- ZrSiTe₄ (space group Cmc2₁, #36): vdW-DF3-opt2 formation energy -0.5 eV/atom
- GaV₃O₉ (space group C2/c, #15): r2SCAN+U formation energy -2.3 eV/atom
- Zr₁₀Ga₃Bi₃ (space group P6̄2m, #189): r2SCAN meta-GGA formation energy -0.5 eV/atom
- Ba₃Ag₃Au₂ (space group P6̄2m, #189): r2SCAN meta-GGA formation energy -0.5 eV/atom
- GaVO4 (space group Cmcm): HSE06 hybrid DFT formation energy -2.2 eV/atom
- Bi₃MoO₇ (space group C2, #5): HSE06 hybrid DFT formation energy -1.4 eV/atom
- Tc₂Ge (space group Pnma, #62): r2SCAN meta-GGA formation energy 0.0 eV/atom
- Pb3V2O8 (space group R-3m): HSE06 hybrid DFT formation energy -1.9 eV/atom [expt.: Pb3V2O8 (P21/c): formation enthalpy -1.893 eV/atom (298 K)]
- Pd₃Te₄ (space group P3̄m1, #164): r2SCAN+rVV10 formation energy -0.3 eV/atom
- SrZn₂O₃ (space group Immm, #71): r2SCAN0 formation energy -2.1 eV/atom
- InAl₇As₈ (space group F4̄3m, #216): r2SCAN+rVV10 formation energy -0.6 eV/atom
- Li₂SnTeO₆ (space group Pnn2, #34): r2SCAN+rVV10 formation energy -1.8 eV/atom